{"formula": "Ru(0001), with a quarter layer of O in hcp hollows (2×2)", "case": "Cl atom (bonded to 3 Ru of the surface) of reacted MoOCl4 (split into Cl3MoO (on O and Ru) and Cl (on Ru)), coverage 0.99 per nm²", "xc": "r2SCAN on r2SCAN+rVV10 geometries", "remark": "other products may be lower", "Bader charge of Cl (ground state) [e]": -0.39, "Bader charge of Cl (with the core hole, counting its charge) [e]": 0.02, "adsorbate's gain of Bader electrons with the core hole (which overstates the charge transfer)": 0.66}
{"formula": "tetragonal titanium trialuminide (TiAl3)", "sg": "No. 139", "case": "chlorine interstitial, lowest-energy site, Cl coordinated by 3 Al and 2 Ti, host Al pushed off lattice sites", "xc": "r2SCAN", "Bader charge of Cl [e]": -1.48, "Bader volume of Cl [Å³]": 18.2}
{"formula": "amorphous Al2O3 surface with OH at an areal density of 7.2 nm⁻²", "case": "Cl atom (bonded to Si; one of 2 alike) of intact adsorbed SiCl2, at a coverage of 0.90/nm²", "xc": "r2SCAN on r2SCAN+rVV10 geometries", "remark": "one small patch, and a learned potential made the glass; the surface is metastable, as it has a lower form; at best metastable, as a reacted form is lower; a bond of the surface opens", "Bader charge of Cl (ground state) [e]": -0.77, "Bader charge of Cl (with the core hole, counting its charge) [e]": 0.01, "adsorbate's gain of Bader electrons with the core hole (which overstates the charge transfer)": 0.13, "range of the initial-state Cl 2p3/2 shifts over the like atoms (highest less lowest) [eV]": 0.06}
{"formula": "adsorbate-free Al(111)", "case": "Cl atom (bonded to Al of the surface) of reacted SiCl4 (split into Cl3Si (on Al) and Cl (on Al)), at a coverage of 0.91/nm²", "xc": "r2SCAN on r2SCAN+rVV10 geometries", "remark": "other products may be lower", "Bader charge of Cl (ground state) [e]": -0.82, "Bader charge of Cl (with the core hole, counting its charge) [e]": -0.10, "adsorbate's gain of Bader electrons with the core hole (which overstates the charge transfer)": 0.37}
{"formula": "pristine (010) facet of Pnma NiSi (smallest lattice constant b)", "case": "Cl atom (in Cl3OW; bonded to W) of reacted WOCl4 (split into Cl3OW (on Ni and Si) and Cl (on Si)), at a coverage of 0.89/nm²", "xc": "r2SCAN on r2SCAN+rVV10 geometries", "remark": "the thin slab distorts; the surface is metastable, as it has a lower form; other products may be lower", "Bader charge of Cl (ground state) [e]": -0.48, "Bader charge of Cl (with the core hole, counting its charge) [e]": 0.03, "adsorbate's gain of Bader electrons with the core hole (which overstates the charge transfer)": 0.83}
{"formula": "hydroxylated m-HfO2(-111) with terminal and bridging OH coverages of 2.3 and 2.3 nm⁻²", "case": "Cl atom (bonded to Si; accepting an H bond from O) of intact adsorbed Si(nPr)Cl3, at a coverage of 0.76/nm²", "xc": "r2SCAN on r2SCAN+rVV10 geometries", "remark": "at best metastable, as a reacted form is lower", "Bader charge of Cl (ground state) [e]": -0.76, "Bader charge of Cl (with the core hole, counting its charge) [e]": 0.01, "adsorbate's gain of Bader electrons with the core hole (which overstates the charge transfer)": 0.13}
{"formula": "additional Cl atom in a-MoN", "case": "in one cell, at the highest saddle of the easiest endless path, with nearby atoms Mo 2.24, Mo 2.32, Mo 2.41, Mo 2.43, N 2.44, N 2.47, N 2.56 Å away", "xc": "r2SCAN", "remark": "a learned potential made the glass", "Bader charge of Cl [e]": -0.60, "rough partial volume of Cl [Å³]": 9.9, "largest displacement of a host atom (one of N) [Å]": 0.58}
{"formula": "pristine TiN(100)", "case": "Cl atom (bonded to Ti of the surface; one of 2 alike) of reacted Cl2 (split into 2 × Cl (on Ti)), at a coverage of 0.86/nm²", "xc": "r2SCAN on r2SCAN+rVV10 geometries", "remark": "other products may be lower", "Bader charge of Cl (ground state) [e]": -0.67, "Bader charge of Cl (with the core hole, counting its charge) [e]": 0.00, "adsorbate's gain of Bader electrons with the core hole (which overstates the charge transfer)": 0.39}
{"formula": "clean monoclinic ZrO2(-111) slab", "case": "Cl atom (in Cl4Si2; bonded to Si; Cl-Si 2.05 Å) of reacted Si2Cl6 (split into Cl4Si2 (on O and Zr) and 2 × Cl (on Zr)), at a coverage of 0.75/nm²", "xc": "r2SCAN on r2SCAN+rVV10 geometries", "remark": "other products may be lower", "Bader charge of Cl (ground state) [e]": -0.74, "Bader charge of Cl (with the core hole, counting its charge) [e]": 0.01, "adsorbate's gain of Bader electrons with the core hole (which overstates the charge transfer)": 0.16}
{"formula": "Si(100)-(2×1), with one NH2 and one H on each dimer, and every NH2 on the same side of the row", "case": "Cl atom (bonded to Zr; one of 4 alike) of intact adsorbed ZrCl4, coverage 0.85 per nm²", "xc": "r2SCAN on r2SCAN+rVV10 geometries", "Bader charge of Cl (ground state) [e]": -0.63, "Bader charge of Cl (with the core hole, counting its charge) [e]": 0.07, "adsorbate's gain of Bader electrons with the core hole (which overstates the charge transfer)": 0.16, "range of the initial-state Cl 2p3/2 shifts over the like atoms (highest less lowest) [eV]": 0.29}
{"formula": "bare amorphous InGaZnO4 substrate", "case": "Cl atom (bonded to 2 Zn of the surface) of reacted SiMe3Cl (split into C3H9Si (on O) and Cl (on Zn)), at a coverage of 0.86/nm²", "xc": "r2SCAN on r2SCAN+rVV10 geometries", "remark": "one small patch, and a learned potential made the glass; other products may be lower", "Bader charge of Cl (ground state) [e]": -0.64, "Bader charge of Cl (with the core hole, counting its charge) [e]": 0.06, "adsorbate's gain of Bader electrons with the core hole (which overstates the charge transfer)": 0.28}
{"formula": "dried amorphous SiO2, with strained, exposed Si and 1.4 free OH per nm²", "case": "Cl atom (in Cl5Ta; bonded to Ta, and to Si of the surface) of reacted TaCl5 (inserted into a surface Si-O bond), coverage 0.69 per nm²", "xc": "r2SCAN on r2SCAN+rVV10 geometries", "remark": "one small patch, and a learned potential made the glass; the surface is metastable, as it has a lower form; other products may be lower", "Bader charge of Cl (ground state) [e]": -0.72, "Bader charge of Cl (with the core hole, counting its charge) [e]": 0.00, "adsorbate's gain of Bader electrons with the core hole (which overstates the charge transfer)": 0.19}
{"formula": "additional Cl atom in a-Ti42Si8N50", "case": "single-cell value, site of lowest energy, neighbors Ti (2.44 Å), Ti (2.55 Å), Ti (2.62 Å), Ti (2.75 Å)", "xc": "r2SCAN", "remark": "a most stable site has a host atom moved to another place, and a lower one may have been missed; a learned potential made the glass", "Bader charge of Cl [e]": -0.81, "rough partial volume of Cl [Å³]": 10.0, "largest displacement of a host atom (one of N) [Å]": 2.23}
{"formula": "OH- and H-passivated Ge(100)-2×1 (one of each per dimer, OH lining one side of the row and H the other)", "case": "Cl atom (in ClMoO2; bonded to Mo) of the adsorbed product of the step O-H* + MoO2Cl2 → O-MoO2Cl* + HCl, at a coverage of 0.78/nm²", "xc": "r2SCAN on r2SCAN+rVV10 geometries", "remark": "the product may have lower forms; less sure, as electrons probably drifted into a level that the hole pulls down", "Bader charge of Cl (with the core hole, counting its charge) [e]": 0.11, "adsorbate's gain of Bader electrons with the core hole (which overstates the charge transfer)": 0.29}
{"formula": "NH2-terminated AlN(0001) with NH3 replacing NH2 on one in four of the top Al atoms", "case": "Cl atom (bonded to Mo; one of 2 alike) of intact adsorbed MoO2Cl2, at a coverage of 1.00/nm²", "xc": "r2SCAN on r2SCAN+rVV10 geometries", "remark": "the slab has an unscreened polarization field", "Bader charge of Cl (ground state) [e]": -0.49, "range of the initial-state Cl 2p3/2 shifts over the like atoms (highest less lowest) [eV]": 0.20}
{"formula": "OH-terminated 4H-SiC(0001) (one OH per surface Si atom)", "case": "Cl atom (bonded to Al; accepting an H bond from O; one of 3 alike) of intact adsorbed AlCl3, at a coverage of 1.02/nm²", "xc": "r2SCAN on r2SCAN+rVV10 geometries", "remark": "an idealized termination", "Bader charge of Cl (ground state) [e]": -0.78, "Bader charge of Cl (with the core hole, counting its charge) [e]": 0.02, "adsorbate's gain of Bader electrons with the core hole (which overstates the charge transfer)": 0.14, "range of the initial-state Cl 2p3/2 shifts over the like atoms (highest less lowest) [eV]": 0.11}